Hf2C in R-3m
functional: r2SCAN
density of electronic states g(E) within roughly 0.2 eV on either side of the Fermi level: 0.582 states/eV per atom
mean carrier speed at the Fermi energy: 3.929 10⁵ m/s
G_H: 55.51 GPa
VRH Young's modulus: 147.2 GPa
elastic modulus C11: 300.5 GPa
elastic modulus C12: 72.48 GPa

RuZn2Ge in P63/mmc
functional: OFR2
density of electronic states g(E) within roughly 0.2 eV on either side of the Fermi level: 0.494 states/eV per atom